Relaxed structures from a DFT study of As on Si's site at the C core of the basal 90° Shockley partial in SiC (P63mc)

They can include metastable forms and reference structures, such as a clean host or a free molecule. Learned potentials proposed many of the starting structures, and made any amorphous part.

The defect in the dipole's cell (AsC448Si447, charge +1), relaxed in r2SCAN:
896
Lattice="19.5304 -20.1947 -1.4829 17.7455 20.1947 1.5496 0 0 12.3107" pbc="T T T"
C 7.011 -2.981 -0.083
Si 5.33 -2.265 -0.102
C 19.102 -17.971 -0.037
Si 20.894 -17.345 -0.033
C 20.982 -15.451 -0.012
C 15.689 -15.425 -0.016
Si 17.46 -14.801 -0.01
Si 22.769 -14.822 0
C 17.499 -12.908 0.012
C 22.814 -12.92 0.022
Si 15.735 -12.276 0.014
Si 21.038 -12.283 0.021
Si 26.391 -12.308 0.049
C 10.429 -10.415 0.024
C 15.736 -10.396 0.033
C 21.052 -10.39 0.04
Si 13.963 -9.779 0.033
Si 19.271 -9.759 0.041
Si 24.618 -9.744 0.05
C 8.648 -7.952 0.005
Si 10.421 -7.359 0.038
C 31.812 -5.316 0.026
Si 6.934 -4.858 -0.032
Si 28.179 -4.574 0.036
C 33.735 -2.811 -0.009
C 28.169 -2.601 0.001
Si 31.966 -2.15 -0.024
C 26.399 -10.396 0.052
C 13.942 -7.9 0.052
C 19.25 -7.863 0.061
C 24.615 -7.83 0.065
C 29.972 -7.824 0.051
Si 15.697 -7.259 0.061
Si 21.022 -7.229 0.067
Si 26.399 -7.175 0.067
C 10.413 -5.508 0.062
C 15.645 -5.375 0.086
C 20.968 -5.339 0.089
C 26.383 -5.256 0.081
Si 12.141 -4.821 0.085
Si 17.393 -4.727 0.092
Si 22.737 -4.692 0.096
C 12.085 -2.934 0.133
C 17.278 -2.835 0.116
C 22.62 -2.799 0.126
Si 15.483 -2.22 0.126
Si 20.793 -2.186 0.12
Si 26.224 -2.074 0.133
C 20.576 -0.303 0.14
Si 18.771 0.323 0.13
Si 10.323 -2.411 0.157
C 15.256 -0.334 0.153
Si 13.431 0.277 0.199
Si 24.047 0.37 0.196
C 25.841 -0.219 0.301
C 9.899 -0.574 0.453
C 8.312 -0.562 1.106
C 29.621 -0.195 1.302
C 4.435 -2.877 1.448
Si 7.891 -2.4 1.445
Si 2.71 -2.218 1.45
C 2.93 -0.319 1.409
Si 4.754 0.286 1.367
Si 31.41 0.386 1.423
C 4.935 2.182 1.43
Si 18.241 -17.333 1.505
C 23.656 -15.471 1.531
C 18.327 -15.441 1.525
Si 14.832 -14.776 1.527
Si 20.106 -14.81 1.531
C 14.857 -12.894 1.549
Si 7.767 -7.353 1.538
C 7.78 -5.495 1.521
C 30.998 -2.759 1.528
Si 34.668 -2.186 1.523
Si 29.208 -2.05 1.499
C 34.879 -0.292 1.486
Si 36.68 0.332 1.499
C 31.586 2.275 1.496
Si 6.764 2.773 1.466
Si 33.358 2.882 1.51
Si 28.166 3.021 1.524
C 6.819 4.675 1.494
C 28.179 4.869 1.54
Si 29.948 5.451 1.538
Si 10.431 10.441 1.544
C 15.799 12.31 1.529
C 21.099 12.283 1.533
Si 17.584 12.931 1.527
Si 22.871 12.884 1.535
Si 12.242 12.976 1.528
C 17.643 14.824 1.504
C 22.908 14.763 1.511
Si 19.433 15.449 1.5
Si 14.098 15.485 1.502
C 19.553 17.348 1.468
Si 17.808 17.993 1.468
C 20.151 -12.913 1.554
C 25.488 -12.945 1.577
Si 13.091 -12.272 1.55
Si 18.381 -12.282 1.555
Si 23.71 -12.291 1.568
C 13.088 -10.405 1.568
C 18.388 -10.394 1.575
C 23.725 -10.389 1.584
Si 11.313 -9.807 1.566
Si 16.613 -9.764 1.576
Si 21.941 -9.752 1.583
Si 27.292 -9.744 1.595
C 11.303 -7.945 1.577
C 16.589 -7.875 1.597
C 21.928 -7.85 1.602
C 27.296 -7.818 1.601
Si 13.055 -7.299 1.593
Si 18.352 -7.242 1.603
Si 23.706 -7.207 1.607
Si 29.079 -7.168 1.589
C 13.02 -5.424 1.62
C 18.295 -5.355 1.626
C 23.665 -5.31 1.628
C 29.092 -5.235 1.576
Si 9.544 -4.921 1.602
Si 14.754 -4.753 1.63
Si 20.054 -4.713 1.632
Si 30.924 -4.659 1.562
Si 25.445 -4.644 1.631
C 21.249 2.23 1.647
C 26.43 2.39 1.638
Si 12.313 2.771 1.649
Si 17.704 2.838 1.641
Si 22.987 2.877 1.646
C 12.239 4.673 1.605
C 17.615 4.726 1.612
C 22.921 4.761 1.611
Si 8.63 5.292 1.565
Si 14.025 5.333 1.604
Si 19.381 5.365 1.608
Si 24.664 5.431 1.596
C 8.636 7.22 1.555
C 13.992 7.24 1.579
C 19.339 7.258 1.583
C 24.643 7.301 1.577
C 29.954 7.32 1.558
Si 12.207 7.867 1.571
Si 17.56 7.88 1.579
Si 22.869 7.894 1.579
Si 28.18 7.921 1.562
C 12.206 9.779 1.551
C 17.55 9.771 1.557
C 22.856 9.767 1.562
Si 15.777 10.408 1.551
Si 21.089 10.396 1.556
Si 26.398 10.379 1.566
C 9.559 -3.088 1.667
C 14.652 -2.859 1.662
C 19.934 -2.82 1.656
C 25.351 -2.745 1.669
Si 12.87 -2.262 1.682
Si 18.127 -2.201 1.657
Si 23.487 -2.156 1.67
C 17.92 -0.316 1.671
C 23.219 -0.278 1.721
Si 16.109 0.309 1.683
Si 21.419 0.339 1.683
C 10.512 2.085 1.651
C 15.939 2.202 1.651
C 12.578 -0.377 1.764
Si 10.711 0.181 1.893
Si 26.623 0.545 1.883
Si 7.49 0.2 2.75
Si 28.832 0.548 2.805
C 5.619 -0.361 2.874
C 19.102 -17.97 3.041
Si 20.896 -17.345 3.041
Si 6.934 -4.857 3.045
C 7.01 -2.981 2.994
Si 5.331 -2.259 2.974
C 32.237 -0.263 2.976
Si 2.069 0.319 2.958
Si 34.034 0.349 3.02
C 7.687 2.102 2.969
C 2.239 2.212 2.981
C 34.205 2.239 3.046
C 29.008 2.395 3.041
Si 4.048 2.828 2.981
Si 30.766 2.944 3.043
Si 5.926 5.337 3.039
C 14.975 14.841 3.044
C 20.288 14.807 3.044
Si 22.068 15.417 3.041
Si 16.777 15.464 3.039
C 16.894 17.363 3.013
C 20.982 -15.451 3.066
C 15.689 -15.425 3.062
Si 17.46 -14.801 3.068
Si 22.771 -14.823 3.073
C 17.499 -12.908 3.09
C 22.814 -12.921 3.1
Si 15.735 -12.276 3.091
Si 21.039 -12.284 3.098
Si 26.39 -12.31 3.123
C 10.429 -10.415 3.101
C 15.736 -10.396 3.111
C 21.052 -10.39 3.118
C 26.399 -10.396 3.129
Si 13.963 -9.779 3.111
Si 19.271 -9.759 3.118
Si 24.618 -9.745 3.127
C 8.648 -7.952 3.083
C 13.942 -7.9 3.129
C 19.25 -7.863 3.139
C 24.615 -7.83 3.143
C 29.972 -7.824 3.129
Si 10.421 -7.359 3.115
Si 15.697 -7.259 3.138
Si 21.022 -7.229 3.144
Si 26.399 -7.175 3.144
C 10.413 -5.508 3.14
C 31.812 -5.316 3.104
Si 28.179 -4.574 3.114
C 33.735 -2.811 3.068
C 28.169 -2.601 3.079
Si 31.966 -2.149 3.053
Si 9.549 2.694 3.142
C 9.528 4.626 3.119
C 14.936 4.71 3.149
C 25.545 4.832 3.136
C 30.812 4.817 3.071
Si 11.324 5.299 3.134
Si 16.712 5.354 3.145
Si 22.031 5.382 3.146
Si 27.3 5.466 3.09
C 11.311 7.221 3.111
C 16.671 7.252 3.121
C 21.996 7.268 3.122
C 27.295 7.327 3.099
Si 9.533 7.869 3.096
Si 14.886 7.874 3.115
Si 20.22 7.883 3.119
Si 25.52 7.912 3.112
C 9.537 9.789 3.083
C 14.882 9.773 3.093
C 20.207 9.767 3.098
C 25.511 9.773 3.106
Si 13.106 10.418 3.087
Si 18.438 10.403 3.092
Si 23.738 10.384 3.099
C 13.126 12.329 3.069
C 18.457 12.299 3.069
C 23.739 12.259 3.079
Si 14.919 12.945 3.065
Si 20.233 12.916 3.068
C 15.645 -5.375 3.164
C 20.968 -5.338 3.166
C 26.383 -5.256 3.159
Si 12.14 -4.821 3.163
Si 17.393 -4.727 3.169
Si 22.737 -4.692 3.174
C 12.085 -2.934 3.211
C 17.278 -2.835 3.194
C 22.62 -2.799 3.204
Si 10.323 -2.41 3.235
Si 15.483 -2.22 3.203
Si 20.793 -2.186 3.198
Si 26.224 -2.074 3.21
C 15.255 -0.334 3.231
C 20.576 -0.303 3.217
Si 18.771 0.323 3.208
C 13.247 2.17 3.2
C 18.606 2.215 3.184
C 23.867 2.26 3.191
Si 15.023 2.819 3.184
Si 20.358 2.852 3.181
Si 25.57 2.971 3.175
C 20.276 4.738 3.151
Si 13.431 0.277 3.277
Si 24.047 0.37 3.274
C 25.841 -0.22 3.379
C 9.897 -0.574 3.531
C 8.309 -0.56 4.179
C 29.621 -0.195 4.379
Si 4.755 0.289 4.441
C 4.436 -2.877 4.524
Si 7.891 -2.396 4.519
Si 2.711 -2.217 4.527
C 2.931 -0.319 4.487
Si 31.41 0.386 4.501
C 4.938 2.182 4.506
Si 6.775 2.769 4.515
C 19.553 17.349 4.546
Si 17.808 17.994 4.546
C 18.006 19.891 4.519
Si 18.241 -17.333 4.582
C 23.656 -15.471 4.607
C 18.327 -15.441 4.603
Si 14.832 -14.776 4.604
Si 20.106 -14.81 4.607
C 14.857 -12.894 4.626
C 20.151 -12.913 4.632
Si 13.091 -12.272 4.628
Si 18.381 -12.281 4.633
Si 23.711 -12.291 4.644
C 13.088 -10.406 4.645
Si 11.313 -9.807 4.643
Si 7.767 -7.353 4.615
C 7.78 -5.495 4.598
Si 30.924 -4.659 4.64
C 30.998 -2.759 4.606
Si 34.668 -2.186 4.601
Si 29.208 -2.05 4.577
C 34.879 -0.292 4.564
Si 36.681 0.332 4.576
C 31.586 2.275 4.574
Si 33.358 2.882 4.587
Si 28.166 3.021 4.602
C 6.82 4.676 4.571
C 28.179 4.869 4.618
Si 8.628 5.291 4.638
Si 29.948 5.451 4.615
C 8.636 7.22 4.633
C 29.954 7.32 4.636
Si 12.206 7.867 4.647
Si 28.18 7.921 4.64
C 12.206 9.779 4.628
C 17.55 9.771 4.635
C 22.856 9.767 4.64
Si 10.43 10.441 4.621
Si 15.777 10.408 4.628
Si 21.089 10.396 4.634
Si 26.398 10.379 4.643
C 15.799 12.31 4.607
C 21.099 12.283 4.611
Si 17.584 12.931 4.604
Si 22.871 12.884 4.612
Si 12.242 12.976 4.605
C 17.643 14.824 4.582
C 22.908 14.763 4.588
Si 19.433 15.45 4.577
Si 14.098 15.485 4.579
C 25.488 -12.944 4.654
C 18.388 -10.394 4.653
C 23.725 -10.388 4.661
Si 16.613 -9.764 4.654
Si 21.941 -9.752 4.661
Si 27.292 -9.743 4.671
C 11.303 -7.945 4.655
C 16.589 -7.875 4.674
C 21.928 -7.85 4.68
C 27.296 -7.818 4.679
Si 13.055 -7.299 4.67
Si 18.352 -7.242 4.681
Si 23.706 -7.207 4.685
Si 29.079 -7.168 4.667
C 13.02 -5.424 4.698
C 18.295 -5.355 4.704
C 23.665 -5.31 4.706
C 29.092 -5.235 4.654
Si 9.543 -4.92 4.68
Si 14.753 -4.753 4.707
Si 20.054 -4.713 4.71
Si 25.445 -4.644 4.709
C 9.558 -3.088 4.745
C 14.652 -2.859 4.74
C 19.934 -2.82 4.734
C 25.351 -2.745 4.747
Si 18.127 -2.201 4.734
Si 23.487 -2.156 4.747
C 17.92 -0.316 4.748
C 10.511 2.085 4.726
C 15.939 2.202 4.728
C 21.249 2.23 4.725
C 26.43 2.39 4.716
Si 12.308 2.77 4.725
Si 17.703 2.838 4.718
Si 22.987 2.877 4.724
C 12.238 4.672 4.682
C 17.615 4.726 4.689
C 22.921 4.761 4.688
Si 14.024 5.333 4.681
Si 19.381 5.365 4.685
Si 24.664 5.431 4.674
C 13.992 7.24 4.657
C 19.339 7.258 4.661
C 24.643 7.301 4.655
Si 17.56 7.88 4.656
Si 22.869 7.894 4.657
Si 12.87 -2.262 4.76
C 12.577 -0.377 4.842
C 23.219 -0.278 4.799
Si 16.109 0.309 4.761
Si 21.419 0.339 4.76
Si 10.709 0.184 4.969
Si 26.623 0.545 4.961
Si 7.491 0.2 5.821
Si 28.832 0.548 5.883
C 5.62 -0.361 5.951
Si 2.069 0.319 6.033
C 7.687 2.102 6.043
Si 4.049 2.828 6.048
C 19.102 -17.97 6.119
Si 20.894 -17.345 6.115
C 20.982 -15.451 6.143
C 15.689 -15.425 6.139
Si 17.46 -14.801 6.145
Si 22.769 -14.822 6.145
Si 6.934 -4.857 6.122
C 7.01 -2.981 6.07
C 33.735 -2.811 6.146
Si 5.331 -2.259 6.05
Si 31.966 -2.149 6.131
C 32.237 -0.263 6.053
Si 34.034 0.349 6.098
C 2.24 2.212 6.058
C 34.205 2.239 6.124
C 29.008 2.395 6.119
Si 30.766 2.944 6.121
C 30.812 4.817 6.149
Si 5.926 5.338 6.106
C 13.126 12.329 6.147
C 18.457 12.299 6.147
Si 14.919 12.945 6.143
Si 20.233 12.916 6.145
C 14.975 14.841 6.122
C 20.288 14.807 6.121
Si 22.068 15.418 6.118
Si 16.777 15.464 6.117
C 16.895 17.363 6.09
C 17.499 -12.908 6.168
C 22.814 -12.92 6.177
Si 15.735 -12.276 6.169
Si 21.038 -12.283 6.175
Si 26.391 -12.308 6.198
C 10.429 -10.415 6.179
C 15.736 -10.396 6.188
C 21.052 -10.39 6.195
C 26.399 -10.395 6.207
Si 13.963 -9.779 6.188
Si 19.271 -9.759 6.196
Si 24.618 -9.744 6.204
C 8.648 -7.952 6.16
C 13.942 -7.9 6.207
C 19.25 -7.863 6.216
C 24.615 -7.83 6.22
C 29.972 -7.824 6.207
Si 10.421 -7.359 6.193
Si 15.697 -7.259 6.216
Si 21.022 -7.229 6.222
Si 26.399 -7.175 6.222
C 10.413 -5.508 6.217
C 15.645 -5.375 6.241
C 20.968 -5.338 6.244
C 26.383 -5.256 6.236
C 31.812 -5.316 6.182
Si 12.14 -4.821 6.24
Si 17.393 -4.727 6.247
Si 28.179 -4.574 6.191
C 28.169 -2.601 6.156
Si 9.55 2.695 6.214
C 9.529 4.627 6.196
C 14.936 4.71 6.226
C 20.276 4.738 6.229
C 25.545 4.832 6.213
Si 11.325 5.3 6.21
Si 16.712 5.354 6.223
Si 22.031 5.382 6.223
Si 27.3 5.466 6.168
C 11.311 7.221 6.188
C 16.671 7.252 6.198
C 21.996 7.268 6.199
C 27.295 7.327 6.177
Si 9.533 7.869 6.171
Si 14.887 7.874 6.192
Si 20.22 7.883 6.196
Si 25.52 7.912 6.19
C 9.537 9.789 6.161
C 14.882 9.773 6.171
C 20.207 9.767 6.176
C 25.511 9.773 6.183
Si 13.106 10.418 6.164
Si 18.438 10.403 6.17
Si 23.738 10.384 6.176
C 23.739 12.259 6.157
Si 22.737 -4.692 6.251
C 12.084 -2.934 6.288
C 17.278 -2.835 6.272
C 22.62 -2.799 6.281
Si 10.322 -2.411 6.312
Si 15.483 -2.22 6.281
Si 20.793 -2.186 6.276
Si 26.224 -2.074 6.288
C 15.255 -0.334 6.309
C 20.576 -0.303 6.295
Si 18.771 0.323 6.285
C 13.247 2.17 6.276
C 18.606 2.215 6.261
C 23.867 2.26 6.269
Si 15.024 2.819 6.261
Si 20.358 2.852 6.258
Si 25.57 2.971 6.253
Si 13.431 0.278 6.353
Si 24.047 0.37 6.352
C 25.841 -0.22 6.457
C 9.896 -0.574 6.61
C 8.31 -0.562 7.253
C 29.621 -0.195 7.457
Si 4.754 0.287 7.514
C 4.436 -2.877 7.601
Si 7.89 -2.403 7.595
Si 2.71 -2.218 7.604
C 2.93 -0.319 7.564
C 34.879 -0.292 7.642
Si 31.41 0.386 7.578
C 4.937 2.183 7.582
Si 6.767 2.775 7.564
C 6.82 4.676 7.648
C 19.553 17.349 7.623
Si 17.808 17.994 7.623
C 18.006 19.891 7.596
Si 18.241 -17.332 7.66
C 23.655 -15.47 7.685
C 18.328 -15.441 7.681
Si 14.832 -14.776 7.682
Si 20.106 -14.81 7.685
C 14.857 -12.894 7.704
C 20.151 -12.913 7.71
C 25.488 -12.942 7.732
Si 13.091 -12.272 7.706
Si 18.381 -12.281 7.71
Si 23.707 -12.288 7.722
C 13.088 -10.405 7.723
C 18.388 -10.394 7.73
C 23.725 -10.388 7.739
Si 11.313 -9.807 7.721
Si 16.613 -9.764 7.731
Si 21.94 -9.752 7.738
Si 27.292 -9.743 7.749
C 11.303 -7.945 7.732
Si 7.767 -7.353 7.693
Si 13.055 -7.299 7.748
Si 29.079 -7.168 7.745
C 7.78 -5.495 7.676
C 29.092 -5.235 7.732
Si 30.924 -4.659 7.718
C 30.998 -2.759 7.684
Si 34.668 -2.186 7.678
Si 29.208 -2.05 7.655
Si 36.68 0.332 7.652
C 31.586 2.275 7.652
Si 33.358 2.882 7.665
Si 28.166 3.021 7.68
C 28.179 4.869 7.695
Si 8.63 5.293 7.712
Si 29.948 5.451 7.693
C 8.636 7.22 7.71
C 13.992 7.24 7.734
C 19.339 7.258 7.739
C 24.643 7.301 7.733
C 29.954 7.32 7.714
Si 12.207 7.867 7.724
Si 17.56 7.88 7.734
Si 22.869 7.894 7.735
Si 28.18 7.921 7.717
C 12.206 9.779 7.706
C 17.55 9.771 7.712
C 22.856 9.766 7.718
Si 10.431 10.441 7.698
Si 15.777 10.408 7.706
Si 21.089 10.396 7.711
Si 26.398 10.379 7.721
C 15.799 12.31 7.685
C 21.099 12.283 7.689
Si 17.584 12.931 7.682
Si 22.871 12.884 7.69
Si 12.242 12.976 7.683
C 17.643 14.824 7.66
C 22.908 14.763 7.666
Si 19.433 15.45 7.655
Si 14.098 15.485 7.657
C 16.589 -7.875 7.752
C 21.928 -7.85 7.758
C 27.296 -7.818 7.757
Si 18.352 -7.242 7.758
Si 23.706 -7.207 7.763
C 13.02 -5.424 7.775
C 18.295 -5.355 7.781
C 23.665 -5.31 7.783
Si 9.543 -4.921 7.757
Si 14.754 -4.753 7.785
Si 20.054 -4.713 7.787
Si 25.445 -4.644 7.787
C 9.558 -3.088 7.822
C 14.652 -2.859 7.818
C 19.934 -2.82 7.812
C 25.351 -2.745 7.824
Si 12.87 -2.263 7.837
Si 18.127 -2.201 7.812
Si 23.487 -2.156 7.825
C 17.92 -0.316 7.826
Si 16.109 0.309 7.838
Si 21.419 0.339 7.838
C 10.514 2.084 7.801
C 15.939 2.202 7.806
C 21.249 2.23 7.802
C 26.43 2.39 7.794
Si 12.314 2.771 7.801
Si 17.704 2.838 7.796
Si 22.987 2.877 7.801
C 12.239 4.672 7.759
C 17.615 4.726 7.767
C 22.921 4.761 7.766
Si 14.026 5.333 7.758
Si 19.381 5.365 7.763
Si 24.664 5.431 7.751
C 12.578 -0.377 7.92
C 23.219 -0.278 7.877
Si 10.712 0.181 8.047
Si 26.623 0.545 8.038
Si 7.492 0.17 8.892
C 5.619 -0.362 9.027
Si 28.832 0.549 8.96
C 7.01 -2.982 9.148
Si 5.33 -2.265 9.127
C 32.237 -0.263 9.131
Si 2.067 0.317 9.109
C 7.708 2.092 9.086
C 2.237 2.211 9.136
Si 4.033 2.835 9.107
C 19.103 -17.97 9.196
Si 20.894 -17.343 9.196
C 20.983 -15.451 9.221
C 15.689 -15.425 9.217
Si 17.46 -14.801 9.223
Si 22.769 -14.822 9.228
C 17.499 -12.908 9.245
Si 15.735 -12.276 9.246
C 8.648 -7.952 9.238
Si 6.934 -4.859 9.2
C 33.735 -2.811 9.224
C 28.169 -2.601 9.234
Si 31.966 -2.15 9.209
Si 34.034 0.349 9.175
C 34.205 2.239 9.202
C 29.008 2.395 9.197
Si 30.766 2.944 9.199
C 30.812 4.817 9.226
Si 5.916 5.352 9.165
Si 27.3 5.466 9.246
Si 9.534 7.871 9.247
C 9.537 9.789 9.238
C 14.882 9.773 9.248
Si 13.106 10.418 9.242
Si 18.438 10.403 9.247
C 13.126 12.329 9.225
C 18.457 12.299 9.225
C 23.739 12.259 9.234
Si 14.919 12.945 9.22
Si 20.233 12.916 9.223
C 14.975 14.841 9.199
C 20.288 14.807 9.199
Si 22.068 15.417 9.195
Si 16.777 15.464 9.194
C 16.894 17.363 9.168
C 22.814 -12.921 9.255
Si 21.038 -12.283 9.253
Si 26.389 -12.307 9.279
C 10.429 -10.415 9.257
C 15.736 -10.396 9.266
C 21.052 -10.39 9.273
C 26.399 -10.396 9.285
Si 13.963 -9.779 9.266
Si 19.271 -9.759 9.274
Si 24.618 -9.744 9.282
C 13.942 -7.9 9.285
C 19.251 -7.863 9.294
C 24.616 -7.83 9.298
C 29.972 -7.824 9.285
Si 10.421 -7.359 9.271
Si 15.697 -7.259 9.294
Si 21.022 -7.229 9.3
Si 26.399 -7.175 9.299
C 10.413 -5.508 9.295
C 15.645 -5.375 9.319
C 20.968 -5.338 9.322
C 26.383 -5.256 9.314
C 31.812 -5.316 9.259
Si 12.14 -4.821 9.318
Si 17.393 -4.727 9.325
Si 22.737 -4.692 9.329
Si 28.179 -4.574 9.269
C 17.278 -2.835 9.349
C 18.606 2.215 9.339
C 23.867 2.26 9.346
Si 9.582 2.701 9.292
Si 15.025 2.819 9.339
Si 20.358 2.852 9.336
Si 25.57 2.971 9.331
C 9.531 4.627 9.274
C 14.937 4.71 9.304
C 20.276 4.738 9.307
C 25.545 4.832 9.291
Si 11.331 5.302 9.287
Si 16.713 5.354 9.3
Si 22.031 5.382 9.301
C 11.311 7.221 9.266
C 16.671 7.252 9.276
C 21.996 7.268 9.277
C 27.295 7.327 9.255
Si 14.887 7.874 9.27
Si 20.22 7.883 9.274
Si 25.52 7.912 9.268
C 20.207 9.767 9.253
C 25.511 9.773 9.261
Si 23.738 10.384 9.254
C 12.084 -2.934 9.366
C 22.62 -2.799 9.359
Si 10.322 -2.411 9.389
Si 15.483 -2.22 9.359
Si 20.793 -2.186 9.353
Si 26.224 -2.074 9.366
C 15.256 -0.334 9.386
C 20.576 -0.303 9.373
Si 13.432 0.277 9.431
Si 18.771 0.323 9.363
Si 24.047 0.37 9.429
C 13.248 2.171 9.354
C 25.841 -0.22 9.534
C 9.896 -0.573 9.688
C 8.308 -0.563 10.334
C 29.621 -0.195 10.535
C 2.927 -0.32 10.642
Si 4.749 0.259 10.595
Si 18.241 -17.332 10.738
C 4.435 -2.877 10.68
Si 7.89 -2.405 10.675
Si 2.709 -2.221 10.682
Si 29.208 -2.05 10.732
C 34.88 -0.292 10.719
Si 36.68 0.332 10.731
Si 31.41 0.386 10.656
C 4.892 2.172 10.661
C 31.586 2.275 10.729
As 6.775 2.766 10.668
Si 33.358 2.882 10.743
C 6.82 4.718 10.725
C 17.643 14.824 10.737
C 22.908 14.763 10.743
Si 19.433 15.449 10.732
Si 14.098 15.485 10.735
C 19.553 17.348 10.7
Si 17.808 17.993 10.701
C 18.006 19.891 10.674
C 23.655 -15.47 10.764
C 18.328 -15.441 10.758
Si 14.832 -14.776 10.76
Si 20.106 -14.81 10.764
C 14.857 -12.894 10.782
C 20.151 -12.913 10.787
C 25.488 -12.943 10.81
Si 13.091 -12.272 10.783
Si 18.381 -12.281 10.788
Si 23.707 -12.289 10.8
C 13.088 -10.405 10.801
C 18.388 -10.394 10.808
C 23.725 -10.388 10.817
Si 11.313 -9.807 10.799
Si 16.613 -9.764 10.809
Si 21.94 -9.752 10.816
Si 27.292 -9.743 10.828
C 11.303 -7.945 10.81
C 16.589 -7.875 10.829
C 21.928 -7.85 10.835
C 27.296 -7.818 10.835
Si 7.767 -7.353 10.771
Si 13.055 -7.299 10.826
Si 18.352 -7.242 10.836
Si 23.706 -7.207 10.841
Si 29.079 -7.168 10.822
C 7.78 -5.495 10.754
C 29.092 -5.235 10.81
Si 9.544 -4.921 10.835
Si 30.924 -4.659 10.795
C 30.998 -2.759 10.761
Si 34.667 -2.186 10.756
Si 28.166 3.021 10.758
C 12.24 4.673 10.838
C 17.615 4.726 10.845
C 22.921 4.761 10.844
C 28.179 4.869 10.773
Si 8.655 5.305 10.795
Si 14.027 5.334 10.837
Si 19.381 5.365 10.841
Si 24.664 5.431 10.829
Si 29.948 5.451 10.771
C 8.636 7.222 10.788
C 13.992 7.24 10.812
C 19.339 7.258 10.816
C 24.643 7.301 10.81
C 29.954 7.32 10.791
Si 12.207 7.868 10.803
Si 17.56 7.88 10.812
Si 22.869 7.894 10.812
Si 28.18 7.921 10.795
C 12.206 9.779 10.784
C 17.55 9.771 10.79
C 22.856 9.767 10.795
Si 10.431 10.441 10.777
Si 15.777 10.408 10.784
Si 21.089 10.396 10.789
Si 26.398 10.379 10.799
C 15.799 12.31 10.763
C 21.099 12.283 10.766
Si 17.584 12.931 10.76
Si 22.871 12.884 10.768
Si 12.242 12.976 10.761
C 13.02 -5.424 10.853
C 18.295 -5.355 10.859
C 23.665 -5.31 10.861
Si 14.754 -4.753 10.863
Si 20.054 -4.713 10.865
Si 25.445 -4.644 10.864
C 9.558 -3.089 10.9
C 14.652 -2.859 10.895
C 19.934 -2.82 10.889
C 25.351 -2.745 10.902
Si 12.87 -2.263 10.915
Si 18.127 -2.201 10.889
Si 23.487 -2.156 10.903
C 17.92 -0.316 10.904
Si 16.109 0.309 10.916
Si 21.419 0.339 10.916
C 10.515 2.085 10.882
C 15.939 2.202 10.884
C 21.249 2.23 10.88
C 26.43 2.39 10.871
Si 12.317 2.772 10.881
Si 17.704 2.838 10.874
Si 22.987 2.877 10.879
C 12.578 -0.377 10.997
C 23.219 -0.278 10.954
Si 10.713 0.18 11.126
Si 26.623 0.545 11.116
Si 7.491 0.167 11.982
Si 28.832 0.549 12.038
C 5.618 -0.364 12.107
C 32.237 -0.263 12.209
Si 2.067 0.317 12.192
C 7.695 2.08 12.234
C 2.237 2.211 12.213
Si 4.032 2.834 12.232
C 16.895 17.363 12.246
Si 34.034 0.349 12.253
C 34.205 2.239 12.279
C 29.008 2.395 12.274
Si 30.766 2.944 12.276
C 30.812 4.817 12.304
Si 5.915 5.349 12.29
Si 27.3 5.466 12.323
C 11.311 7.221 12.344
C 27.295 7.327 12.332
Si 9.534 7.871 12.331
Si 14.887 7.874 12.348
Si 25.52 7.912 12.345
C 9.537 9.789 12.316
C 14.882 9.773 12.326
C 20.207 9.767 12.331
C 25.511 9.773 12.339
Si 13.106 10.418 12.32
Si 18.438 10.403 12.325
Si 23.738 10.384 12.332
C 13.126 12.329 12.302
C 18.457 12.299 12.302
C 23.739 12.259 12.312
Si 14.919 12.945 12.298
Si 20.233 12.916 12.301
C 14.975 14.841 12.277
C 20.288 14.807 12.277
Si 22.068 15.416 12.273
Si 16.777 15.464 12.272
C 13.248 2.171 12.433
C 18.606 2.215 12.417
C 23.867 2.26 12.424
Si 9.578 2.7 12.379
Si 15.025 2.819 12.418
Si 20.358 2.852 12.414
Si 25.57 2.971 12.408
C 9.529 4.626 12.352
C 14.937 4.71 12.382
C 20.276 4.738 12.384
C 25.545 4.832 12.369
Si 11.331 5.301 12.368
Si 16.713 5.354 12.378
Si 22.031 5.382 12.379
C 16.671 7.252 12.354
C 21.996 7.268 12.355
Si 20.22 7.883 12.352
C 18.006 19.891 13.752
